| Crystal | Symmetry | System | Method | Result |
|---|---|---|---|---|
| RuCuAl$_{4}$ | P4/mmm | (001)-plane biaxial strain: +2.25% | r2SCAN | V/N 16.7 A^3/atom |
| PtAg$_{3}$ | I4/mmm | - | WC | calculated energy gap 0.00 eV |
| Ga3Al5N7As | P3m1 | - | r2SCAN | formation enthalpy -1.03 eV per atom |
| delafossite CuInO2 | R-3m | +1.12% shear strain between [0001] and [11-20] | B3PW91 | calculated minimum direct band gap 2.906 eV |